First-principles data

- gas-phase dissociative electron attachment e⁻ + SiF(OMe)3 → Si(OMe)3 + F⁻: CCSD(T)//ωB97X-D3(BJ) (remark: not checked against measurements) thermochemical onset at 0 K 3.77 eV
- gas-phase ion-pair formation e⁻ + BMe2(dmae) → BMe(dmae)⁺ + CH3⁻ + e⁻, dmae: 2-dimethylaminoethoxo: ωB97M-V//ωB97X-D3(BJ) (remark: not checked against measurements) thermochemical onset at 0 K 7.75 eV
- gas-phase dissociative ionization e⁻ + Hf(NMe2)(OEt) → Hf(OEt)⁺ + NMe2 + 2 e⁻: CCSD(T)//ωB97X-D3(BJ) (remark: not checked against measurements; spin-contaminated) thermochemical onset at 0 K 10.03 eV
- the gas-phase ion-pair formation e⁻ + Fe(C4H6)(CO) → Fe(CO)⁻ + 1,3-C4H6⁺ + e⁻, ligand: butadiene: CCSD(T)//ωB97X-D3(BJ) (remark: not checked against measurements; some of this molecule's thresholds have a large triples correction) thermochemical onset at 0 K 10.45 eV
- the gas-phase dissociative electron attachment e⁻ + WHEt5 → WHEt4 + C2H5⁻: PBE0-D3(BJ)//ωB97X-D3(BJ) (remark: not checked against measurements) thermochemical onset at 0 K 1.85 eV
- gas-phase dissociative electron attachment e⁻ + Ti(vinyl)(NMe2)3 → Ti(vinyl)(NMe2)2 + NMe2⁻: r²SCAN-D4//ωB97X-D3(BJ) (remark: not checked against measurements) thermochemical onset at 0 K 2.95 eV
- gas-phase dissociative electron attachment e⁻ + Ge(MeCp)2 → Ge(MeCp) + MeCp⁻: r²SCAN-D4//ωB97X-D3(BJ) (remark: not checked against measurements) thermochemical onset at 0 K 1.02 eV
- electron-induced heterolytic cleavage TeH(NiPr$_2$) → Te(NiPr$_2$)⁺ + H⁻ in the gas phase: ωB97M-V//ωB97X-D3(BJ) (remark: not checked against measurements; a ground state's spin is unsure; spin-contaminated) thermochemical onset at 0 K 8.85 eV
- gas-phase dissociative ionization e⁻ + Co(CO)2(NO)(thf) → Co(CO)2(thf) + NO⁺ + 2 e⁻, thf: tetrahydrofuran: ωB97M-V//ωB97X-D3(BJ) (remark: not checked against measurements; far from the other functionals; spin-contaminated) thermochemical onset at 0 K 11.07 eV
- the gas-phase dissociative ionization e⁻ + ScEt2(OH) → ScEt(OH) + C2H5⁺ + 2 e⁻: B2GP-PLYP-D3(BJ)//ωB97X-D3(BJ) (remark: not checked against measurements) thermochemical onset at 0 K 10.87 eV
- gas-phase dissociative ionization e⁻ + WO(NMe2) → WO + NMe2⁺ (rearranged) + 2 e⁻: ωB97M-V//ωB97X-D3(BJ) (remark: not checked against measurements; a ground state's spin is unsure) thermochemical onset at 0 K 9.18 eV
- the gas-phase dissociative electron attachment e⁻ + Rh(iPr-amd)(C2H4) → Rh(C2H4) + iPr-amd⁻, iPr-amd: N,N'-diisopropylacetamidinato: ωB97M-V//ωB97X-D3(BJ) (remark: not checked against measurements) thermochemical onset at 0 K 1.24 eV